Calculations on LaRu₂GeAs in I4mm with r²SCAN yield a phonon-limited resistivity at 300 K along the best direction in r2SCAN of 15.15 μΩ cm, a ratio of the highest to the lowest resistivity by direction in r2SCAN of 3.01, a phonon-limited resistivity at 77 K by Ziman's formula in r2SCAN of 4.61 μΩ cm, a rise of the phonon-limited resistivity with temperature at 300 K in r2SCAN of 0.359 % per K, a Drude lifetime of the electrons at 300 K of 11.8 fs and a plasma energy in r2SCAN of 3.90 eV.
Calculations on LaCl₂ in I4/mmm with r²SCAN yield a phonon-limited resistivity at 300 K along the best direction in r2SCAN of 23.97 μΩ cm, a ratio of the highest to the lowest resistivity by direction in r2SCAN of 57.91, a phonon-limited resistivity at 77 K by Ziman's formula in r2SCAN of 6.52 μΩ cm, a rise of the phonon-limited resistivity with temperature at 300 K in r2SCAN of 0.35 % per K, a Drude lifetime of the electrons at 300 K in r2SCAN of 17.6 fs and a plasma energy in r2SCAN of 2.79 eV.
With r²SCAN, we obtain for LiIrIn₂ in Fm-3m a phonon-limited resistivity at 300 K along the best direction in r2SCAN of 9.16 μΩ cm, a ratio of the highest to the lowest resistivity by direction in r2SCAN of 1, a phonon-limited resistivity at 77 K by Ziman's formula in r2SCAN of 1.84 μΩ cm, a rise of the phonon-limited resistivity with temperature at 300 K in r2SCAN of 0.35 % per K, a Drude lifetime of the electrons at 300 K in r2SCAN of 10.7 fs and a plasma energy in r2SCAN of 7.06 eV.
With r²SCAN, we obtain for Zr2TlN in P63/mmc a phonon-limited resistivity at 300 K along the best direction in r2SCAN of 41.08 μΩ cm.
With r²SCAN, we obtain for LiAl7 in P4/mmm a phonon-limited resistivity at 300 K along the best direction in r2SCAN of 3.58 μΩ cm, a ratio of the highest to the lowest resistivity by direction in r2SCAN of 3.16, a phonon-limited resistivity at 77 K by Ziman's formula in r2SCAN of 0.43 μΩ cm, a rise of the phonon-limited resistivity with temperature at 300 K in r2SCAN of 0.40 % per K, a Drude lifetime of the electrons at 300 K in r2SCAN of 12.7 fs and a plasma energy in r2SCAN of 9.13 eV.
Calculations on L12 LuAl₃ in Pm-3m with r²SCAN yield a phonon-limited resistivity at 300 K along the best direction in r2SCAN of 6.98 μΩ cm.
Calculations on PtHg4 in Im-3m with r²SCAN yield a phonon-limited resistivity at 300 K along the best direction in r2SCAN of 20.66 μΩ cm, a ratio of the highest to the lowest resistivity by direction in r2SCAN of 1, a phonon-limited resistivity at 77 K by Ziman's formula in r2SCAN of 4.79 μΩ cm, a rise of the phonon-limited resistivity with temperature at 300 K in r2SCAN of 0.34 % per K, a Drude lifetime of the electrons at 300 K in r2SCAN of 21.5 fs and a plasma energy in r2SCAN of 3.32 eV.
With r²SCAN, we obtain for Sc₃CBi in Pm-3m a phonon-limited resistivity at 300 K along the best direction in r2SCAN of 34.77 μΩ cm, a ratio of the highest to the lowest resistivity by direction in r2SCAN of 1, a phonon-limited resistivity at 77 K by Ziman's formula in r2SCAN of 5.02 μΩ cm, a rise of the phonon-limited resistivity with temperature at 300 K in r2SCAN of 0.382 % per K, a Drude lifetime of the electrons at 300 K in r2SCAN of 8.0 fs and a plasma energy in r2SCAN of 4.19 eV.
With r²SCAN, we obtain for Mg2Pt4Si in P4/mmm a phonon-limited resistivity at 300 K along the best direction in r2SCAN of 5.31 μΩ cm, a ratio of the highest to the lowest resistivity by direction in r2SCAN of 1.21, a phonon-limited resistivity at 77 K by Ziman's formula in r2SCAN of 1.09 μΩ cm, a rise of the phonon-limited resistivity with temperature at 300 K in r2SCAN of 0.36 % per K, a Drude lifetime of the electrons at 300 K in r2SCAN of 20.8 fs and a plasma energy in r2SCAN of 6.26 eV.
With r²SCAN, we obtain for Y₂H₂O in P-3m1 a phonon-limited resistivity at 300 K along the best direction in r2SCAN of 13.68 μΩ cm, a ratio of the highest to the lowest resistivity by direction in r2SCAN of 1.35, a phonon-limited resistivity at 77 K by Ziman's formula in r2SCAN of 1.45 μΩ cm, a rise of the phonon-limited resistivity with temperature at 300 K in r2SCAN of 0.423 % per K, a Drude lifetime of the electrons at 300 K of 16.1 fs and a plasma energy in r2SCAN of 4.29 eV.
Calculations on Heusler ScNi₂Al with r²SCAN yield a phonon-limited resistivity at 300 K along the best direction in r2SCAN of 13.44 μΩ cm, a ratio of the highest to the lowest resistivity by direction in r2SCAN of 1, a phonon-limited resistivity at 77 K by Ziman's formula in r2SCAN of 2.31 μΩ cm, a rise of the phonon-limited resistivity with temperature at 300 K in r2SCAN of 0.36 % per K, a Drude lifetime of the electrons at 300 K of 12.4 fs and a plasma energy in r2SCAN of 5.41 eV.
With r²SCAN, we obtain for MgAuSb in F-43m a phonon-limited resistivity at 300 K along the best direction in r2SCAN of 26.98 μΩ cm, a ratio of the highest to the lowest resistivity by direction in r2SCAN of 1, a phonon-limited resistivity at 77 K by Ziman's formula in r2SCAN of 5.14 μΩ cm, a rise of the phonon-limited resistivity with temperature at 300 K in r2SCAN of 0.35 % per K, a Drude lifetime of the electrons at 300 K in r2SCAN of 29.0 fs and a plasma energy in r2SCAN of 2.50 eV.